Simulation summary

calcium dichloride in Fm-3m, #225 (+2% equibiaxial strain in (001)) was studied in AM05, where its calculated smallest direct gap equals 4.742 eV. As measured, unstrained CaCl2 (Pnnm) has a band gap of 10.5 eV (single crystal, XPS and quantum yield).

cesium lead tribromide in Amm2, #38 (+2.4% [010] uniaxial strain, lateral dimensions fixed) was studied in HSE06@PBE, where its calculated smallest direct gap equals 2.409 eV.